First-principles data

| Crystal | Space group | Functional | Mean atoms-in-molecules (AIM) charge on Li [e] | Mean atoms-in-molecules (AIM) charge on Fe [e] | Mean atoms-in-molecules (AIM) charge on F [e] |
|---|---|---|---|---|---|
| monoclinic FeLiF5 | C2/c, No. 15 | r²SCAN+U | 0.93 | 2.26 | -0.64 |